Crystal & Symmetry & Theory & Result \\
\hline
orthorhombic O$_{6}$Pt$_{2}$RhZn & Cmmm & r²SCAN & unscreened plasma energy of free electrons 2.25 eV; least unscreened plasma energy over polarisations 0.76 eV; lowest plasmon 1.30 eV; width of clear window above plasmon 0.03 eV; sunlight absorbed by an opaque piece 65 %; daylight through a 10 nm film 51 % \\
cubic HfNbZn$_{4}$ & F$\bar{4}$3m & r²SCAN & unscreened plasma energy of free electrons 2.60 eV; lowest plasmon 15.36 eV; sunlight absorbed by an opaque piece 44 %; daylight through a 10 nm film 26 %; mean interband ε2 from 800 to 2500 nm 41 \\
tetragonal LaSc$_{2}$Zn & P4/mmm & r²SCAN & unscreened plasma energy of free electrons 3.74 eV; least unscreened plasma energy over polarisations 0.70 eV; lowest plasmon 11.96 eV; plasmonic quality −ε1/ε2 at 633 nm 0.08; sunlight absorbed by an opaque piece 38 %; daylight through a 10 nm film 20 % \\
tetragonal Au$_{3}$MgY$_{2}$Zn$_{4}$ & P$\bar{4}$m2 & r²SCAN & unscreened plasma energy of free electrons 5.84 eV; least unscreened plasma energy over polarisations 4.85 eV; lowest plasmon 11.58 eV; plasmonic quality −ε1/ε2 at 633 nm 1.1; sunlight absorbed by an opaque piece 30 %; daylight through a 10 nm film 42 % \\